{"formula": "Ti2TaMo3", "sg": "Cmmm", "xc": "r2SCAN meta-GGA", "lowest optical-branch frequency at the BZ center (negative for an imaginary mode) [cm⁻¹]": 119.4}
{"formula": "Ca2AuP", "sg": "Fm-3m", "xc": "SOGGA11", "lowest optical-branch frequency at the BZ center (negative for an imaginary mode) [cm⁻¹]": 71.63}
{"formula": "HgGa4Sb4Te", "sg": "R3m", "case": "+1% axial strain in the [11-20] direction", "xc": "DFT (PBEsol)", "lowest optical-branch frequency at the BZ center (negative for an imaginary mode) [cm⁻¹]": 20.92}
{"formula": "ZrV4W", "sg": "F-43m", "xc": "HSE06 hybrid DFT", "lowest optical-branch frequency at the BZ center (negative for an imaginary mode) [cm⁻¹]": 155.8}
{"formula": "MgYAuGa", "sg": "F-43m", "case": "+2% [110] uniaxial strain, lateral dimensions fixed", "xc": "MACE-MPA-0 (machine-learned potential)", "lowest optical-branch frequency at the BZ center (negative for an imaginary mode) [cm⁻¹]": 70.10}
{"formula": "cubic CaZrO3", "sg": "Pm-3m", "xc": "r2SCAN meta-GGA", "lowest optical-branch frequency at the BZ center (negative for an imaginary mode) [cm⁻¹]": -172.4}
{"formula": "LuGe2TaO8", "sg": "I-4", "xc": "r2SCAN meta-GGA", "lowest optical-branch frequency at the BZ center (negative for an imaginary mode) [cm⁻¹]": 138.0, "average κ_L at 300 K [W/m·K]": 8.508, "lattice contribution to the thermal conductivity normal to the c axis at 300 K [W/m·K]": 9.635, "isotopically pure lattice thermal conductivity κ_pure at 300 K, averaged over x, y and z [W/m·K]": 8.554}
{"formula": "Ba2Ag2Al", "sg": "Immm", "xc": "HSE06 hybrid DFT", "lowest optical-branch frequency at the BZ center (negative for an imaginary mode) [cm⁻¹]": 64.17}
{"formula": "cubic antiperovskite Ni3CuN", "xc": "SOGGA11", "lowest optical-branch frequency at the BZ center (negative for an imaginary mode) [cm⁻¹]": 122.9}
{"formula": "KClF6", "sg": "R-3", "case": "+2.25% uniaxial strain along [11-20], other dimensions held", "xc": "r²SCAN+D3(BJ)", "lowest optical-branch frequency at the BZ center (negative for an imaginary mode) [cm⁻¹]": 63.46, "average ε_∞": 2.479, "mean long-wavelength refractive index": 1.574}
{"formula": "CsRbNaAlH6", "sg": "F-43m", "case": "-0.5% (001) biaxial strain", "xc": "DFT (PBEsol)", "lowest optical-branch frequency at the BZ center (negative for an imaginary mode) [cm⁻¹]": 85.69, "average ε_∞": 3.723, "mean long-wavelength refractive index": 1.929, "linear birefringence (e-ray index minus o-ray index)": 0.003}
{"formula": "Cd2HgS2Se", "sg": "P1", "xc": "PET-OMAD-S (machine-learned potential)", "lowest optical-branch frequency at the BZ center (negative for an imaginary mode) [cm⁻¹]": 29.63}
{"formula": "NbPtAl2", "sg": "P4/mmm", "case": "+1.5% axial strain in the [001] direction", "xc": "SevenNet-l3i5 (machine-learned potential)", "lowest optical-branch frequency at the BZ center (negative for an imaginary mode) [cm⁻¹]": 96.33}
{"formula": "SrCa2P2", "sg": "P-3m1", "xc": "DFT-LDA", "lowest optical-branch frequency at the BZ center (negative for an imaginary mode) [cm⁻¹]": 114.1}
{"formula": "Sc2AlN3", "sg": "Pmmm", "xc": "DFT (PBEsol)", "lowest optical-branch frequency at the BZ center (negative for an imaginary mode) [cm⁻¹]": 113.0}
{"formula": "LaZrAs2", "sg": "R-3m", "xc": "MACE-MPA-0 (machine-learned potential)", "lowest optical-branch frequency at the BZ center (negative for an imaginary mode) [cm⁻¹]": 116.5}
{"formula": "TaRuCo", "sg": "P63/mmc", "case": "+3% uniaxial strain along [0001], other dimensions held", "xc": "MACE-MPA-0 (machine-learned potential)", "lowest optical-branch frequency at the BZ center (negative for an imaginary mode) [cm⁻¹]": 76.01}
{"formula": "MgCa2F6", "sg": "P-31m", "xc": "DFT (PBEsol)", "lowest optical-branch frequency at the BZ center (negative for an imaginary mode) [cm⁻¹]": -63.75, "average ε_∞": 2.184, "mean long-wavelength refractive index": 1.478, "linear birefringence (e-ray index minus o-ray index)": -0.045}
{"formula": "Ca2P2O7 (calcium diphosphate)", "sg": "C2/m", "xc": "MACE-MPA-0+D3(BJ) (machine-learned potential)", "lowest optical-branch frequency at the BZ center (negative for an imaginary mode) [cm⁻¹]": 88.36}
{"formula": "TeS2", "sg": "C2", "xc": "HSE06+D3", "lowest optical-branch frequency at the BZ center (negative for an imaginary mode) [cm⁻¹]": 108.5}
{"formula": "AgCu", "sg": "P6_3/mmc", "case": "with the lattice vectors of SnCu", "xc": "HSE06 hybrid DFT", "lowest optical-branch frequency at the BZ center (negative for an imaginary mode) [cm⁻¹]": 55.60}
{"formula": "Mg2Cd3HgS6", "sg": "P3m1", "xc": "r2SCAN meta-GGA", "lowest optical-branch frequency at the BZ center (negative for an imaginary mode) [cm⁻¹]": 21.11, "average κ_L at 300 K [W/m·K]": 4.098, "isotopically pure lattice thermal conductivity κ_pure at 300 K, averaged over x, y and z [W/m·K]": 4.223}
{"formula": "CdMg3S3Se", "sg": "R3m", "xc": "SevenNet-0 (machine-learned potential)", "lowest optical-branch frequency at the BZ center (negative for an imaginary mode) [cm⁻¹]": 41.50}
{"formula": "In5As2Sb3", "sg": "R-3m", "xc": "DFT (PBEsol)", "lowest optical-branch frequency at the BZ center (negative for an imaginary mode) [cm⁻¹]": 39.58}